Task: estimate the HSE06 result for Ti-substituted Pca2₁ Hf0.25Zr0.75O2, 6.25% of cation sites (fully relaxed (zero stress), one Zr23Hf7Ti2O64 SQS realization, single ferroelectric domain, Voigt axes 1 ∥ long lattice vector and 3 ∥ P counted from fluorite) (remark: not checked against measurements).
Answer: piezoelectric coefficient d33 -2.2 pm/V, piezoelectric coefficient d31 -9.3 pm/V, piezoelectric coefficient d32 -2.5 pm/V, piezoelectric coefficient d15 -8.0 pm/V, piezoelectric coefficient d24 6.6 pm/V and effective d33,f of a film clamped by its substrate, along c -4.55 pm/V

Task: estimate the ωB97M-V//ωB97X-D3(BJ) result for the gas-phase ion-pair formation e⁻ + SnMe(NMe2) → SnMe⁻ + NMe2⁺ (rearranged) + e⁻ (remark: not checked against measurements).
Answer: thermochemical threshold at 0 K 7.60 eV

Q: What does TASK on r2SCAN geometries give for InGaZnO4:W (R3m) at a doping concentration of 7.7×10²⁰ cm⁻³ (6.25% of Zn replaced) (Ga, Zn in separate layers, ordered array of neutral dopants, undoped-host r2SCAN cell, site point group 3m, SOC off) (remark: not checked against measurements)?
A: The total magnetic moment per dopant is 2.08 μ_B, the spin magnetic moment at the W site is 1.64 μ_B and the mag. moment on the atoms bonded to W is 0.02 μ_B.

Task: estimate the RPBE on r2SCAN+rVV10 geometries result for a capacitor stack at 0 V (film: wurtzite Al0.67Sc0.33N (0001), both electrodes: Ru (0001)) (8 cation planes thick, ordered alloy with zigzag chains of the rarer cation, hcp Ru strained to fit the film, abrupt single-domain model, with 1 N added for each outermost cation at its top interface, polarized away from the top interface) (remark: not checked against measurements; includes any change in the interface's reconstruction).
Answer: ΔE vs. the stoichiometric interface (ref. N2, 0 K, uncorrected) 0.97 eV per N added

Task: estimate the ωB97M-V/SMD//B3LYP-D4 result for the aqueous cleavage of the Si-N bond of Si(NHSiH3)2F-NHSiH3 (a cluster model of silicon nitride) by water (helped by H2SO4) (3 further explicit waters, etchant at 1 mol/L, its parts already together, an alternative to the lowest path found, associative path) (remark: this method missed its lab check; rough, as a constrained structure stands in for a saddle; ωB97M-V's Si-N barriers are far below those from measured etch rates).
Answer: Gibbs free energy of activation ΔG‡ at 25 °C for the greatest climb from the reactants or any previously reached minimum 40.3 kJ/mol

Task: estimate the r2SCAN+rVV10 result for the reaction Y-O-H* + SiH(NMe2)3 → Y-O-SiH(NMe2)2* + HNMe2 (next cycle's ligand exchange; following O-H* + YCp3 → O-Y(C5H5)2* + CpH and then O-Y(C5H5)2* + H2O → O-Y(C5H5)(OH)* + CpH and then O-Y(C5H5)(OH)* + H2O → O-Y(OH)2* + CpH; the grafted Y is bonded to three O and one OH of the surface) on α-cristobalite SiO2(101) with 4.9 single silanols per nm² (1.63 nm² cell) (remark: a surface group had already gained or lost an atom, unlike in the equation; the reference surface relaxed to a lower form; the starting fragment isn't quite the equation's).
Answer: Si–O interatomic distance for the new bond in the product structure 1.61 angstrom

Task: estimate the DD-r2SCAN result for the (B_{Mg} + Ti_{Mg}) complex in rocksalt MgO (lowest-energy structure taken separately for each charge) (remark: not checked against measurements).
Answer: (+2/+1) thermodynamic transition level above the valence band edge 5.92 eV, linear pressure coefficient of ε(+2/+1) − E_VBM 8 meV/GPa and pressure derivative of the (+2/+1) level depth below the conduction-band minimum 56 meV/GPa

Q: What does HSE06 give for the (Mg_{C} + Va_{C}) complex in C (space group Fd-3m, no. 227) (spin magnetic moments of 1 and 0 μB in charge states +1 and 0, respectively) (remark: the spin is unsure; may be a broken-symmetry spin state)?
A: The total mass-weighted distortion ΔQ (+1/0) is 0.37 amu^½ Å and the largest atom displacement on changing charge state, +1/0 is 0.04 angstrom.

Task: estimate the harmonic transition-state theory on optB88-vdW//rev-vdW-DF2 result for the reaction Ni(tmeda)Cl* → Ni(tmeda)* + Cl* on Si-terminated NiSi2(111) (tmeda: tetramethylethylenediamine) (remark: the same calculation in rev-vdW-DF2 missed its lab check on barriers).
Answer: log10 of the forward rate coefficient in s⁻¹ at 200 °C 10.2, log10 of the forward rate coefficient in s⁻¹ at 300 °C 10.7 and 300 °C reverse rate constant per site at unit coverages, log10(k/s⁻¹) 6.9

Task: estimate the LAK on r2SCAN geometries result for an H atom (neighbours Zn at 1.60 Å (which has 3 O), Zn at 1.82 Å (4 O); nearest O at 2.43 and 2.67 Å) at interstitial H (charge -1; as H on metal; nearest metals Zn at 1.6 Å, Zn at 1.8 Å, Ga at 2.9 Å, Zn at 3.2 Å and Zn at 3.3 Å) in a-Ga-Zn-O (cation ratio Ga:Zn = 1:1) (remark: such values missed their lab check, which had only other elements; a learned potential made the glass; usually not the lowest form at this charge).
Answer: ²H C_Q 0.050 MHz and electric-field-gradient (EFG) asymmetry η 0.69

Task: estimate the HSE06 result for Sr_{Hf} in monoclinic HfO2 (charge -1, spin 1/2, about C1 symmetry, nucleus: O with 1 O at 2.09 Å and 4 Hf at 2.18 to 2.43 Å, 2.09 Å from the atom with the most spin) (remark: this charge is never the stable one).
Answer: smallest-magnitude principal value of the ¹⁷O hyperfine tensor -14.1 MHz, ¹⁷O principal hyperfine coupling constant (middle by magnitude) -15.1 MHz, largest-magnitude principal value of the ¹⁷O hyperfine tensor -214 MHz and core contribution to the ¹⁷O Fermi contact term 56.8 MHz

Q: What does r2SCAN ΔSCF on r2SCAN+rVV10 geometries give for a Mo atom (bonded to 8 C, and to 4 Ru of the surface) of intact adsorbed Mo(C6H6)2 on clean Ru(0001) (surface coverage 0.99 nm⁻²) (remark: not checked against measurements; partly dissociated, with a bond stretched by over 18%; at best metastable, as a reacted form is lower; less sure for a transition metal in a compound)?
A: The XPS chemical shift of Mo 3d5/2 vs. Mo bonded to 12 C in Mo(C6H6)2(g) (adsorbate-free surface work function added) is 0.58 eV, the molybdenum 3d5/2 chemical shift (initial-state part, relative to molybdenum bonded to 12 C in Mo(C6H6)2 vapour, after adding the work function of the surface without adsorbates) is 3.46 eV and the final-state (FS) term of the Mo 3d5/2 CLS (ref. Mo bound to 12 C in Mo(C6H6)2 gas, adsorbate-free surface WF added) is -2.88 eV.

Task: estimate the rev-vdW-DF2 result for the reaction Co(tmeda)Cl2* → Co(tmeda)Cl* + Cl* on Co/Si-terminated CoSi(100) precovered with 2.6 N(CH3)2 per nm² (1.56 nm² cell, tmeda: tetramethylethylenediamine) (remark: this method missed its lab check on clean surfaces' barriers; an adsorbed state may be short-lived; no saddle was found on the path).
Answer: energy of the highest point on the proposed path relative to the adsorbed reactant 0.21 eV

Q: What does HSE06 ΔSCF on r2SCAN+rVV10 geometries give for a C atom (in C4H13HfN2O; bonded to 3 H and N; one of 4 alike) of the adsorbed product of the step O-Hf(NMe2)3* + H2O → O-Hf(NMe2)2(OH)* + HNMe2 (earlier: Hf(NMe2)4 binds at O-H and loses NMe2 as HNMe2) on amorphous InGaZnO4 surface at a coverage of 6.9 OH per nm² (surface coverage 0.86 nm⁻²) (remark: not checked against measurements; one small patch, and a learned potential made the glass; the surface is metastable, as it has a lower form; the product may have lower forms)?
A: The C 1s binding-energy shift relative to gas-phase Hf(NMe2)4 (C bonded to 3 H and N), averaged over 8 atoms of this kind is -0.30 eV.

Q: What does HSE06-D3(BJ) on r2SCAN+rVV10 geometries give for a defect-free freestanding 1H-WS2 monolayer with one Si atom on it (TS geometry for crossing the membrane) (remark: bonds of the sheet break open)?
A: The calculated Γ-point band gap (81-atom sheet supercell) is 1.02 eV.

Q: What does DD-RSH-CAM give for Ir_{Y} in trigonal YOF?
A: The distance between Ir and its nearest neighbor O in the 0 charge state is 1.87 angstrom, the Δr(Ir) from the lattice site, q = 0 is 1.05 angstrom, the distance between Ir and its nearest neighbor O in the -1 charge state is 1.96 angstrom, the Δr(Ir) from the lattice site, q = -1 is 1.09 angstrom, the distance between Ir and its nearest neighbor O in the -2 charge state is 2.02 angstrom and the Δr(Ir) from the lattice site, q = -2 is 1.24 angstrom.

Task: estimate the HSE06-D3//r2SCAN+rVV10 result for the SiH2I2 + clean bixbyite In2O3(111) system (coverage 0.56 per nm², reacted: split into SiH2I (on O) and I (on In), 1 I-Si bond opened) (remark: not checked against measurements; other products may be lower).
Answer: reaction energy for chemisorption from the gas, with reaction at the surface (negative = exothermic) -4.03 eV

Q: What does r2SCAN with HSE06 band edges + a polaron self-interaction correction give for K on Hf's site in HfZrO4 (space group P-1) (an ordered alloy) (remark: a charge may not be stable; such peaks were too low in GaN)?
A: The PL peak position for radiative electron capture by the -2 charge state is 2.25 eV.

Q: What does DD-PBE0 give for molecular N2 at an interstitial site in a-Ga-Zn-O (Ga:Zn atomic ratio 1:2) (relative to N2 in the gas phase, Fermi level at the CBM, averaged over positions next to voids) (remark: a learned potential made the glass; not checked against measurements; without dispersion)?
A: The E^f (q = 0) is 0.55 eV.

Task: estimate the transition-state theory with Eckart tunneling on ωB97M-V//ωB97X-D3(BJ) result for the protolysis reaction RuF5(g) + (CH3)2NNH2(g) → Ru(CH3N(CH3)NH)F4(g) + HF(g) (remark: this method missed its lab check on rates; in ωB97M-V at 300 °C it's limited by collisions, so only an upper bound; needs a change of spin, so may be far slower; overstated, as the saddle lies below the reactants).
Answer: log10 of the reaction probability per collision at 100 °C, quartet path, high-pressure limit 0.0, log10 of the reaction probability per collision at 200 °C, quartet path, high-pressure limit 0.0, log10 of the reaction probability per collision at 300 °C, quartet path, high-pressure limit 0.0 and log10 of the reaction probability per collision at 400 °C, quartet path, high-pressure limit 0.0

Task: estimate the rev-vdW-DF2 result for the band of the skeletal bend at CH bonded to two C and Ru (mixed with the antisymmetric Ru-C stretch of CH bonded to two C and Ru; 2 modes per cell) at the reacting site after the step O-H* + RuCp2 → O-Ru(C5H5)* + CpH on α-Al2O3(0001) (hydroxylated, bridging OH: 15.3 nm⁻²) (1.4 nm² per periodic cell) (remark: not checked against measurements; the product may have lower forms).
Answer: absolute IR intensity A per cell (E-field perpendicular to the surface) 6.1 km/mol

Q: What does DD-PBE0 on HSE06 geometries give for the (Cl_{C} + Ti_{Si}) complex in 4H-SiC (4H polytype, charge +2, spin 1/2, on the quasi-cubic site of C and the quasi-cubic site of Si, about Cs symmetry, nucleus: Si with 4 C at 1.82 to 1.91 Å, 3.23 Å from the atom with the most spin, mean of 2 alike) (remark: the isotropic part lacks core polarization)?
A: The isotropic hyperfine constant a(²⁹Si) is -10.7 MHz and the ²⁹Si anisotropic hyperfine parameter b (with A∥ = a + 2b) is -0.88 MHz.

Q: What does HSE06 give for the (Li_{Al} + Va_{N}) complex in wurtzite AlN (space group P63mc, no. 186) (charge +2, spin 1/2, about Cs symmetry, nucleus: N with 3 Al at 1.88 to 1.90 Å and 1 Li at 2.20 Å, with the most spin)?
A: The ¹⁴N Fermi contact hyperfine constant is 19.0 MHz, the ¹⁴N anisotropic hyperfine constant b (A∥ = a + 2b) is 33.3 MHz, the C_Q(¹⁴N) is 5.38 MHz, the EFG asymmetry (V_xx − V_yy)/V_zz is 0.03, the local spin population from Voronoi analysis is 0.708 electrons and the PAW-sphere s spin population of the atom is 0.016 electrons.

Q: What does RPBE//r2SCAN+rVV10 give for the etch step *Zr + *OH + HF(g) + NH3(g) → *Zr-F + H2O(g) + NH3(g) (HF turning OH into H2O, with NH3 as the proton's relay) on hydroxylated monoclinic ZrO2(001) (7.5 nm⁻² bridging OH) (A_cell = 1.07 nm²) (remark: not checked against measurements; a better way to the gas may need less; a higher saddle may lie on the way; a lower path may exist; the saddle covers only a later part of the step)?
A: The effective barrier (largest energy rise from an earlier to a later state along the pathway, including desorption) is 0.82 eV.